First-principles data

gaseous Sb(NMe2)⁻, doublet, anion of: (dimethylamido)antimony by ωB97X-D3(BJ) → Sb–N interatomic distance 2.074 angstrom
cubic gallium arsenide, vacant As lattice site, q = +1, without phonon-carrier scattering by r²SCAN + T-matrix and Boltzmann transport (remark: this method missed its lab check on dopants that give free carriers; the defect's scattering is probably a little low; a lower structure may have been missed; this charge state may not be the stable one) → defect concentration for a 10% reduction in lattice thermal conductivity at 300 K 3e+18 per cm³, defect concentration for a 50% reduction in lattice thermal conductivity at 300 K 4.8e+19 per cm³
wurtzite ZnO in P63mc, vacancy of Zn, net spin 2 μB at charge 0 and 1 μB at charge -1 by HSE06 → trap level E_t − E_v (0/1-) 0.75 eV, trap depth E_c − E_t (0/1-) 1.79 eV
As dangling bond with one As, one Ga and one In back-bond near the Al₂O₃/As-terminated In₀.₅Ga₀.₅As(001) interface, 1.3 Å into the In0.5Ga0.5As from interface 1, the upper As-terminated (001) face of In0.5Ga0.5As against Al2O3, total charge 0, reaction: As• + HF → As-F + H by LC-ωPBE (remark: one path at one site in one model; the dangling bond's spin starts on another atom; the released atom ends up bonded, not free; an end point may not be fully relaxed; may include a change elsewhere in the stack; more than one step, with one saddle converged; the path dips below its start; not checked against measurements) → forward activation energy 1.47 eV
wurtzite gallium nitride, Li at an interstitial site (Liᵢ), lowest formation energy configuration for each q by DD-r²SCAN (remark: not checked against measurements) → relaxation volume (charge state +1, electron reservoir at the VBM) 4.8 Å^3, relaxation volume at charge +1, Fermi level at the bottom of the conduction band 10.9 Å^3, rate of change of the formation energy with equibiaxial tensile strain in (001), charge +1, Fermi level at the top of the valence band -129 meV/%, ∂E_form/∂ε for [100] uniaxial loading with free lateral relaxation, tensile strain positive, charge +1, Fermi energy at the VBM -43 meV/%
Cu (copper) in Fm3̄m, freestanding 5.01 nm thick membrane with (100) surface orientation, made, 28 monolayers, 300 K, transport along [011], projected onto atomic spheres by r2SCAN → G_layer/G_total (ballistic, layer 7 from the top) 3.6 %, G_layer/G_total (ballistic, layer 8 from the top) 3.6 %, G_layer/G_total (ballistic, layer 9 from the top) 3.6 %, G_layer/G_total (ballistic, layer 10 from the top) 3.6 %, G_layer/G_total (ballistic, layer 11 from the top) 3.6 %, G_layer/G_total (ballistic, layer 12 from the top) 3.6 %
Ga vacancy containing extra H near the interface of amorphous HfO₂ on amorphous InGa₃Zn₂O₈, 3.0 Å into the a-InGa₃Zn₂O₈ from interface 1 by HISS (remark: one site in one model; includes a wider rearrangement of the stack; not checked against measurements) → energy required to remove the H atom to a free neutral atom at fixed defect charge 0 4.07 eV, energy required to remove the H atom to a free neutral atom at fixed defect charge -1 3.79 eV, dissociation energy for release of a free H atom, E_F = E_CBM of a-InGa₃Zn₂O₈ 3.36 eV
non-crystalline InGaZnO₄ formed by cooling at 3 kelvin per picosecond, O atom (bonded to 2 Ga and 1 Zn; 3.73 Å from the defect) at interstitial H (charge -1; as a hydroxyl; nearest metals Ga at 2.4 Å, In at 2.4 Å, Zn at 2.4 Å, In at 2.7 Å and Ga at 3.4 Å) by r2SCAN (remark: not checked against measurements; a learned potential made the glass; metals trap two of the electrons, and in HSE06 such forms are almost never as stable as charge +1; includes a lasting rearrangement of the glass; without the cell's charged background, about 0.2 eV higher per unit of positive charge; with the core hole its sign may differ) → initial-state ΔBE(O 1s) vs. the O mean in the defect-free film -0.03 eV, O 1s BE shift (initial state only, same atom, defective minus pristine) -0.26 eV
SiCl₄ over Ir(111) partly covered by a (2×2) O adlayer of one-quarter monolayer in fcc threefold hollows, molecular adsorbate, areal density 0.98 nm⁻² by r²SCAN+rVV10 (remark: at best metastable, as a reacted form is lower in r2SCAN+rVV10) → shortest adsorbate–surface Cl–Ir distance 2.70 angstrom, maximum change in Si–Cl bond length upon adsorption 0.045 angstrom
amorphous In-Ga-Zn oxide (In:Ga:Zn = 5:1:3), In atom (neighbours O at 2.09, 2.12, 2.14, 2.17 and 2.29 Å; nearest metal In at 3.03 Å; 2.27 Å from the defect) at an O vacancy (charge +1; the missing O was bonded to 4 In; nearest metals In at 2.0 Å, In at 2.0 Å, In at 2.3 Å, In at 3.6 Å and In at 3.7 Å) by LAK on r²SCAN geometries (remark: a learned potential made the glass; it may ionize in a larger cell; this form is never the stable one in HSE06) → s-orbital spin population in the atom's PAW sphere 0.011 electrons, atomic p spin population (PAW sphere) 0.018 electrons, local d spin magnetization in the PAW sphere 0.008 electrons
the gas-phase ion-pair formation e⁻ + GaBr2I → GaBrI⁺ + Br⁻ + e⁻ by r²SCAN-D4//ωB97X-D3(BJ) (remark: not checked against measurements) → minimum energy thermochemically required for the reaction at 0 K 7.81 eV
MoOCp adsorbed on Mo(110) by rev-vdW-DF2 → shortest bond between an Mo atom of the adsorbate and an Mo atom of the surface 2.42 angstrom, shortest C-Mo distance (adsorbate C, surface Mo) 2.29 angstrom, shortest H-Mo distance (adsorbate H, surface Mo) 2.12 angstrom, shortest O-Mo distance (adsorbate O, surface Mo) 2.10 angstrom, longest intra-adsorbate Mo-C bond length 2.40 angstrom, longest carbon-carbon bond length in the adsorbate 1.51 angstrom
a-Al₂O₃/a-SiO₂ interface with a nearby oxygen vacancy, within a-Al₂O₃, 2.1 Å beyond interface 2, first shell of 3 Al by HSE06 (remark: one site in one model; a metastable level; the glass itself may hold the carrier; this method missed its lab check; includes rebonding) → Franck–Condon (vertical) transition level from charge -1 to 0, above E_v of a-Al₂O₃ 3.24 eV, structural relaxation energy after vertical charging, q = -1 to q = 0 1.93 eV, 1D configuration coordinate offset ΔQ, charge states 0/-1 8.0 amu^½ Å
Ru in P63/mmc, B trapped at a vacancy, B next to 8 Ru, including the vacancy's formation, B taken from α-rhombohedral B by r2SCAN (remark: not checked against measurements) → solution energy E_sol excluding zero-point energy 2.00 eV
polar orthorhombic (Pca21) ZrO2 with Y on 6.25% of the cation sites, Sc on 6.25% of the cation sites and compensating vacancies on 3.12% of the O sites, stress-free, one quasi-random Zr28Y2Sc2O62 cell by r2SCAN (remark: not checked against measurements; a more distorted form of the stress-free polar phase is lower) → bulk modulus K (VRH) 200 GPa, G_VRH 89 GPa
uncovered (111) face of aluminum, C atom (in CO; bonded to O, and to Al of the surface) of the adsorbed product of the step Mo(CO)6 → Mo(CO)5* + CO*, surface concentration Γ = 0.91 nm⁻² by r²SCAN+rVV10 (remark: the product may have lower forms) → d(C–O) 1.14 angstrom, C(adsorbate)-Al(surface) bond distance 2.02 angstrom, z coordinate relative to the highest non-hydrogen atom of the slab without adsorbate 2.1 angstrom